* NaSrWReO8 (I-4): r²SCAN energy of formation -2.41 eV per atom
* Co₅Al₄Si₆ (cobalt aluminum silicide) (R-3m): r²SCAN density 4.75 g/cm³, energy above competing phases 85 meV/atom, cohesive energy 4.74 eV/atom, states at Fermi level 0.59 per eV per atom